Calculated properties

Within r²SCAN, an ordered alloy with Ir on 1 of 8 Ti sites in titanium nitride (TiN) (space group Fm-3m, No. 225) (neutral Ti7IrN8 cell of symmetry Fm-3m, in tension along [100], other stresses relaxed) is found to have a shortest interatomic distance d(Ir–N) at the highest stress for pairs that were neighbours before straining of 2.08 Å, a maximum Ir–N bond length at peak stress (bonds as defined in the unstrained crystal) of 3.00 Å, a shortest interatomic distance d(Ti–N) at the highest stress for pairs that were neighbours before straining of 2.02 Å and a maximum Ti–N bond length at peak stress (bonds as defined in the unstrained crystal) of 2.60 Å.